Calculations on MoCl5 on clean C54-TiSi2(001) (molecular adsorption, coverage 0.64 nm⁻²) with r2SCAN+rVV10 (remark: the thin slab distorts; the surface is metastable, as it has a lower form; at best metastable, as a reacted form is lower in r2SCAN+rVV10) yield a shortest bond from adsorbate Mo to surface Ti of 3.11 Å, a shortest bond from adsorbate Cl to surface Ti of 2.34 Å, a shortest bond from adsorbate Mo to surface Si of 2.50 Å and a largest change in Mo-Cl bond length on adsorption of 0.352 Å.